Simulation summary

r2SCAN+U run on MoTeO6 (#150) finished: calculated density = 4.74 g/cm^3, energy relative to competing phases = 26 meV/atom
DFT-r2SCAN run on Sc2HgB3 (#166) finished: total magnetic moment per atom = 0.00 μB per atom
DFT-r2SCAN run on Ni2Pd4Cu3In3 (#139), (114) surface plane, NM calculation finished: specific surface energy = 1.45 J/m2
optB86b-vdW run on Ba2SrAs2S6 (#9) finished: calculated energy gap = 2.21 eV